Calculated properties

formula  space group  system  method  remark  result
GeTa16Mo8Se47  Cm  -  r²SCAN  -  atomic volume 22.8 Å³ per atom
intermetallic Nb3Ru  #225  (211) surface  r2SCAN+rVV10  -  E_vac − E_F 3.94 eV
intermetallic LaHg2Ga3  #63  (021) surface  r²SCAN  -  surface energy per unit area 0.62 J m⁻²
cesium thorium antimonide (CsTh2Sb3)  #164  -  HSE  -  calculated minimum direct energy gap 0.98 eV; calculated E_g (with SOC) 0.38 eV
silver gold indium sulfide (AgAuIn2S4)  #121  -  r2SCAN+rVV10  -  formation energy per atom -0.45 eV/atom
LuIG (Lu3Fe5O12)  -  (100) surface  r2SCAN+U  -  surface energy per unit area 1.34 J m⁻²
cesium hafnium zirconium nitride (CsHf2Zr2N5)  #194  -  r2SCAN+rVV10  -  shear modulus μ 99 GPa; elastic modulus (E) 247 GPa
Ag2HgSnTeS3  #8  neutral Te vacancy  r2SCAN+rVV10  -  ΔM_tot per vacancy 0.00 Bohr magnetons
Ba4Y2Cu5FeO14  Cmmm  -  r²SCAN  -  volumetric mass density 6.36 g/cm^3; energy above the lowest-energy combination of other phases 21 meV/atom; atomization energy per atom 5.23 eV/atom; density of states at the Fermi energy 0.14 per eV per atom
Pd4B  P4122  -  r²SCAN  -  K_0 168 GPa
tin disulfide  #72  (130) surface  r2SCAN+rVV10  perhaps lowered by a distortion  surface energy per unit area 0.13 J m⁻²
Yb2Pa2O7  Fd-3m  -  r²SCAN  -  calculated electronic band gap 0.00 eV
tantalum technetium germanide (TaTc24Ge4)  #217  no spin  r²SCAN  -  volumetric mass density 11.05 g/cm^3; atomization energy per atom 6.01 eV/atom; density of states at the Fermi energy 0.792 per eV per atom
barium copper oxide (BaCu2O4)  #69  -  r2SCAN+U  -  K_0 68 GPa
copper magnesium oxide (Cu4MgO5)  #87  -  r²SCAN  -  calculated electronic band gap 0.80 eV
thallium aluminum sulfide (TlAlS2)  #15  -  r2SCAN+rVV10  -  volumetric mass density 5.00 g/cm^3; energy above the lowest-energy combination of other phases -54 meV/atom; atomization energy per atom 4.11 eV/atom